DFT results

[GGA-PBEsol] Al₃As₄B in P-43m: density = 3.981 g/cm³, mean distance to the nearest neighbour = 2.262 Å, lattice constant a = 5.466 Å, mean distance from B to its 4 nearest neighbours = 2.150 Å, mean distance from Al to its 4 nearest neighbours = 2.447 Å
[PBE0@PBE] HfPtS₄ in P2/m, sheet, 2 monolayers: calculated smallest direct gap = 2.624 eV